1. clean (110) surface of molybdenum, surface Mo atom (bonded to 10 Mo, and to 2 C of the adsorbate; 0.1 Å above the adsorbate-free surface's top heavy atom) beside intact adsorbed 1,3-dimethylimidazol-2-ylidene, coverage 0.89 per nm²: PBEsol ΔSCF on r2SCAN+rVV10 geometries (remark: its lab check passed, but had no case like this) molybdenum 3d5/2 electron binding energy below the Fermi level after calibration against a single experimental peak 227.77 eV, Mo 3d5/2 CLS relative to the substrate component -0.12 eV